## ThFeSe3 in Cmcm
GGA-PBEsol results
mean atomic volume: 19.5 Å^3/atom

## ZrTiSr2O6 in Fm-3m
GGA-PBE results
remark: doubtful: it includes the strain energy of another functional's geometry
E_form: -3.41 eV atom⁻¹

## Zn4Mg3O7 in R3m, ordered, space group R3m, 43% unlike pairs
GGA-PBEsol results
mean atomic volume: 11.9 Å^3/atom

## AlCo2La2As in P4mm, (001) biaxial strain, ε = +1%
GGA-PBE results
net magnetic moment μ: 0.16 μB/atom

## HgPbS2 in P-4m2
r²SCAN results
E_form: -0.28 eV atom⁻¹

## KCsBr2 in P-3m1
r²SCAN results
mean atomic volume: 42.0 Å^3/atom

## Cd2SrAs2 in P-3m1
MACE-MPA-0 (machine-learned potential) results
mean atomic volume: 26.5 Å^3/atom

## Ga2TeSe in P63mc, +3% biaxial strain in the (0001) plane, other dimensions held
PBE+D3(BJ) results
remark: without LO-TO splitting
ω_max(Γ): 274 cm-1